First-principles data

[r²SCAN] ordered Hf₀.₈₇₅Zr₀.₁₂₅O₂ (P1), (010) facet: surface energy = 1.44 J/m2
[r²SCAN] LiO₈ (R-3m): shear modulus = 11 GPa, Young's modulus = 28 GPa
[HSE06] SiNF (Pmn2₁): calculated least direct gap = 6.86 eV
[HSE06] ordered CdGeAs₁.₅P₀.₅ (C2): volume = 24.6 Å³/atom
[HSE06] SnAl₄O₈ (C2/m): calculated least direct gap = 5.55 eV, calculated band gap with spin-orbit coupling = 5.47 eV
[r2SCAN+rVV10] K2PdAs2 (Cmcm): volume = 27.4 Å³/atom
[r²SCAN] SnCd₃Ba₄ (R-3m): density = 5.45 g/cm³, energy above competing phases = 53 meV/atom, states at Fermi level = 0.68 per eV per atom
[the RPA on the volume (on r2SCAN's orbitals)] Pt₅Th₃ (P-62m): volume by the RPA = 21.90 Å³ per atom